First-principles data

At the r2SCAN level, Zr4Ta2Ge3C3 in C2/c shows a Fermi-level DOS including spin-orbit effects of 0.39 per eV per atom.
According to r2SCAN, PaTcH5 in Immm has a Fermi-level DOS including spin-orbit effects of 0.24 per eV per atom.
According to r2SCAN, CuRhTa2 in P4mm has a Fermi-level DOS including spin-orbit effects of 0.64 per eV per atom and a cohesive energy with SOC of 6.30 eV/atom.
According to r2SCAN, Co3Ta2Ge in P63/mmc has a Fermi-level DOS including spin-orbit effects of 0.88 per eV per atom.